Computed values

According to PBEsol ΔSCF on r2SCAN+rVV10 geometries, a surface Al atom (bonded to 9 Al, and to O and N of the adsorbate; 0.2 Å above the adsorbate-free surface's top heavy atom) beside intact adsorbed NO on adsorbate-free Al (111) facet (surface coverage 0.91 nm⁻²) (remark: its lab check passed, but had no case like this; at best metastable, as a reacted form is lower) has a core-level Al 2p3/2 binding energy (from the Fermi level, calibrated to one measured line) of 72.91 eV and a core-level Al 2p3/2 binding-energy shift (relative to the substrate's own line) of 0.26 eV.